When gaseous Mg(EtCp)2 (name: bis(ethylcyclopentadienyl)magnesium) is calculated with ωB97M-V//ωB97X-D3(BJ) (remark: not checked against measurements; the ion is at best metastable), the adiabatic electron affinity (AEA) is -0.40 eV and the VDE of the anion is 0.79 eV.
When gaseous ReH3 (name: rhenium trihydride) is calculated with PBE0-D3(BJ)//ωB97X-D3(BJ) (remark: not checked against measurements; a ground state's spin is unsure; the ion may have a lower form), the adiabatic electron affinity (AEA) is 1.19 eV.
We ran r²SCAN-D4//ωB97X-D3(BJ) on gaseous WOI (name: iodooxotungsten) (remark: not checked against measurements; a ground state's spin is unsure) and found that its adiabatic electron affinity (AEA) is 1.56 eV.
We ran B2GP-PLYP-D3(BJ)//ωB97X-D3(BJ) on gaseous C2F5I (name: pentafluoroiodoethane) (remark: not checked against measurements) and found that its adiabatic electron affinity (AEA) is 1.41 eV.